Computed values

Neutral interstitial silicon in GeCSi₁₀ [P1, no. 1] (48-atom cell) was studied in DFT (PBE), where its largest displacement of a host atom equals 1.081 Å.
the (110) Heusler MnRh₂Ge surface (6.4 Å film) was studied in CHGNet 0.3.0 (machine-learned potential), where its γ_surf equals 0.8 J m-2.
Within DFT (PBEsol), the (100) SrCa₂F₆ surface [I4/mmm, no. 139] (3.9 Å film) is found to have a γ_surf of 0.5 J m-2.
Within SevenNet-l3i5 (machine-learned potential), Rb2Cd8As3P3 [P2/m] is found to have an average volume per atom of 27 Å³ per atom.
Au₃PS₃ [R3c, no. 161] was studied in DFT (PBEsol) (remark: doubtful), where its CBM effective mass equals 0.37 m0.
Within PBE+D3, the (010) InGaN₂ surface [Pmc2₁, no. 26] (5.8 Å film) is found to have an ionization energy of 5.2 eV.
the (110) chalcopyrite BeSiAs₂ surface (15.1 Å film) was studied in WC, where its E_vac − E_CBM equals 4.8 eV.
LaYAl2O6 [P4/mmm] was studied in DFT (PBE), where its density equals 5.864 g/cm3, its mean NN distance equals 2.037 Å, its average distance between La and its 12 nearest neighbours equals 2.681 Å and its average distance between Y and its 12 nearest neighbours equals 2.647 Å.
MoWSSe₃ [P3m1, no. 156] was studied in HSEsol (remark: doubtful: the step to a band edge, which was taken from another method's bands, may not hold here), where its calculated maximum bandgap in the neighbourhood of the Fermi energy equals 1.182 eV and its calculated ε(lowest unoccupied) − ε(highest occupied) equals 1.182 eV.
the (010) SiGe surface [Ama2, no. 40] (16.6 Å film, hydrogen-capped) was studied in DFT (PBEsol), where its centre-to-centre vertical distance between the film's highest and lowest atoms other than hydrogen equals 15.29 Å and its minimum interatomic distance excluding H atoms equals 2.343 Å.
The (110) surface of RuIrNiCu [Pmm2] (4.4 Å film) was studied in PET-OMat-S (machine-learned potential), where its γ_surf equals 2.0 J m-2.
Within WC, tin at a substitutional site in a sheet of elemental phosphorus (1 in 32) (remark: doubtful) is found to have a work function of 5.7 eV.